r2SCANh gives potassium sodium copper phosphide (KNaCuP) in Pmma a theoretical VBM–CBM gap of 1.26 eV.
r2SCANh gives CuGa15As15I in Cm a theoretical VBM–CBM gap of 1.16 eV.
evGW0 predicts that lithium mercury tin fluoride (Li2HgSn2F12) in R-3 has a theoretical VBM–CBM gap of 7.55 eV.
r2SCAN gives YScZrPbB3N in P-6m2 a theoretical VBM–CBM gap of 0.00 eV.
HSE06 predicts that copper scandium gallium oxide (CuSc2GaO5) in P-6m2 has a theoretical VBM–CBM gap of 3.25 eV.
r2SCAN+U gives Ga2MoO6 in P42/mnm a theoretical VBM–CBM gap of 1.26 eV.
HSE06 predicts that BiBS3 in R-3 has a theoretical VBM–CBM gap of 1.46 eV.
HSE06 predicts that lutetium gold antimonide (Lu3Au3Sb4) in I-43d has a theoretical VBM–CBM gap of 0.98 eV.
r2SCAN+rVV10 predicts that cesium magnesium sulfide (Cs2Mg2S3) in C2/m has a theoretical VBM–CBM gap of 3.34 eV.
HSE06+D3 gives gold(I) iodide in P3221 a theoretical VBM–CBM gap of 2.63 eV.
HSE06 predicts that CuC2NH2Br in P-1 has a theoretical VBM–CBM gap of 2.08 eV.
r2SCAN gives yttrium cobalt palladium boride (Y12Co35PdB24) in Cmmm a theoretical VBM–CBM gap of 0.00 eV.
an optimally tuned hybrid with spin-orbit coupling gives sodium gold hafnium oxide (Na5Au3Hf4O12) in C2/m a theoretical VBM–CBM gap of 3.90 eV.
HSE06 predicts that SrB4N5H in P21/c has a theoretical VBM–CBM gap of 4.00 eV.
r2SCAN+rVV10 gives uranium scandium antimonide (U3ScSb5) in P63/mcm a theoretical VBM–CBM gap of 0.00 eV.
r2SCAN predicts that barium platinum oxide (BaPt3O4) in Pm-3n has a theoretical VBM–CBM gap of 0.00 eV.
HSE06 predicts that rhombohedral potassium niobate has a theoretical VBM–CBM gap of 3.67 eV.
r2SCAN+rVV10 predicts that Cd2In8SnSe3S13 in R3m has a theoretical VBM–CBM gap of 0.64 eV.
HSE06 predicts that Ca2HfZrN4 in P2/m has a theoretical VBM–CBM gap of 1.41 eV.
HSEsol gives Ga4As2O9 in P2/m a theoretical VBM–CBM gap of 4.24 eV.
r2SCAN+rVV10 predicts that lithium gallium carbide (Li3GaC3) in P-3m1 has a theoretical VBM–CBM gap of 0.00 eV.
HSE06 predicts that magnesium zinc beryllium telluride (MgZnBe2Te4) in I-4 has a theoretical VBM–CBM gap of 2.85 eV.
r2SCAN+rVV10 gives TlSr2Cl5 in P21/c a theoretical VBM–CBM gap of 4.62 eV.
r2SCAN+rVV10 predicts that platinum telluride (Pt9Te7) in R3m has a theoretical VBM–CBM gap of 0.00 eV.
r2SCAN predicts that lanthanum scandium aluminum oxide (La2ScAlO6) in R-3 has a theoretical VBM–CBM gap of 4.88 eV.
HSE06 gives zinc tantalum niobium oxide (ZnTaNbO6) in P21212 a theoretical VBM–CBM gap of 5.08 eV.
r2SCAN+rVV10 gives thallium yttrium chloride (TlY2Cl7) in P21/c a theoretical VBM–CBM gap of 4.69 eV.
HSE06 predicts that NdAc7O8Te4 in P21/m (remark: 4f levels left out) has a theoretical VBM–CBM gap of 2.86 eV.
HSE06 gives RbTaW6S14 in P-6 a theoretical VBM–CBM gap of 2.26 eV.
HSE06 predicts that LaPr2BiO4I4 in P4mm (remark: 4f levels left out) has a theoretical VBM–CBM gap of 3.47 eV.
HSE06 gives potassium gadolinium iodide (KGdI4) in P-1 a theoretical VBM–CBM gap of 3.51 eV.
HSE06 predicts that Nd4TeSe5 in P21/m (remark: 4f levels left out) has a theoretical VBM–CBM gap of 0.78 eV.